At the r2SCAN+rVV10 level, tetragonal Bi2CdU in P4/mmm shows an electrons per atom (filled shells, U 6d) of 2.7, an electrons per atom (filled shells, U 5f) of 3.1, a band centre from the Fermi level (filled shells, U 5f) of -0.53 eV, an electrons per atom (filled shells, Cd 4d) of 10, a band centre from the Fermi level (filled shells, Cd 4d) of -9.23 eV and an electrons per atom (filled shells, Bi 6s) of 1.7. At the DFT (r2SCAN) level, monoclinic Y2PmLi3S6 in C2/m shows a volume of 21 Å³ per atom.